Computed values

At the PBEsol level, a neutral vacant lanthanum site (site 3 of 5) in YLa5O9 (P3m1, no. 156) (45-atom supercell) shows an avg. 1NN radial relaxation around the defect (+ outward, − inward) of 0.348 angstrom and a maximum displacement of a host atom from its unrelaxed position of 0.909 angstrom.

According to PBEsol, a neutral vacant nitrogen site (next to 1 In, 3 Sc and 2 Y) in InSc2YN4 (I-4m2, no. 119) (32-atom supercell) has an avg. 1NN radial relaxation around the defect (+ outward, − inward) of 0.042 angstrom and a maximum displacement of a host atom from its unrelaxed position of 0.155 angstrom.

According to PBE, a neutral vacant iodine site in Ca3PI3 (Pm-3m, no. 221) (28-atom supercell) has an avg. 1NN radial relaxation around the defect (+ outward, − inward) of -0.124 angstrom and a maximum displacement of a host atom from its unrelaxed position of 0.124 angstrom.

At the PBE level, a neutral vacant copper site in CuCoSi4 (R-3m, no. 166) (24-atom supercell) shows an avg. 1NN radial relaxation around the defect (+ outward, − inward) of -0.106 angstrom and a maximum displacement of a host atom from its unrelaxed position of 0.268 angstrom.

According to PBE, a neutral vacant indium site (site 2 of 2) in AlGaIn2Sb4 (P3m1, no. 156) (32-atom supercell) has an avg. 1NN radial relaxation around the defect (+ outward, − inward) of -0.396 angstrom and a maximum displacement of a host atom from its unrelaxed position of 0.436 angstrom.

According to PBE, a neutral vacant antimony site (site 1 of 2) in Ge2Sb2Te5 (Cm, no. 8) (36-atom supercell) has an avg. 1NN radial relaxation around the defect (+ outward, − inward) of 0.030 angstrom and a maximum displacement of a host atom from its unrelaxed position of 0.472 angstrom.

According to PBEsol, a neutral vacant sulfur site (next to 2 Sn and 1 Ti) in Sn3TiS4Te4 (R3m, no. 160) (24-atom supercell) has an avg. 1NN radial relaxation around the defect (+ outward, − inward) of 0.171 angstrom and a maximum displacement of a host atom from its unrelaxed position of 0.624 angstrom.

At the LDA level, a neutral O vacancy (site 1 of 4) in GeSiO4 (P21) (24-atom cell) shows an avg. 1NN radial relaxation around the defect (+ outward, − inward) of -0.301 angstrom and a maximum displacement of a host atom from its unrelaxed position of 0.665 angstrom.

According to PBEsol, a neutral vacant calcium site in TaCaO3 (Pm-3m, no. 221) (40-atom supercell) has an avg. 1NN radial relaxation around the defect (+ outward, − inward) of 0.102 angstrom and a maximum displacement of a host atom from its unrelaxed position of 0.102 angstrom.

According to PBEsol, a neutral vacant indium site in CuPt-ordered GaInAs2 (R3m, no. 160) (28-atom supercell) has an avg. 1NN radial relaxation around the defect (+ outward, − inward) of -0.436 angstrom and a maximum displacement of a host atom from its unrelaxed position of 0.521 angstrom.

At the PBE level, a neutral vacant aluminum site in AlInO3 (R3m, no. 160) (35-atom supercell) shows an avg. 1NN radial relaxation around the defect (+ outward, − inward) of 0.295 angstrom and a maximum displacement of a host atom from its unrelaxed position of 0.392 angstrom.

According to PBEsol, a neutral vacant antimony site in schafarzikite-type NiSb2O4 (28-atom supercell) (remark: not the ground state) has an avg. 1NN radial relaxation around the defect (+ outward, − inward) of 0.100 angstrom and a maximum displacement of a host atom from its unrelaxed position of 0.648 angstrom.